Calculated properties

single Mn_ad on clean NiSi(010) (standard Pnma setting, b shorter than a and c); rev-vdW-DF2 (remark: the same calculation in r2SCAN+rVV10 missed its lab check on barriers; probably depends on the cell's size; the thin slab distorts; the surface is metastable, as it has a lower form); Ed (hopping, second easiest direction) 1.406 eV
single Mg adatom on Si(100)-(2×1), with one OH and one H on each dimer, and every OH on the same side of the row; HSE06//r2SCAN+rVV10 (remark: the same calculation in r2SCAN+rVV10 missed its lab check on barriers; the adatom is only metastable, as it can react with the surface); Ed (hopping, second easiest direction) 0.314 eV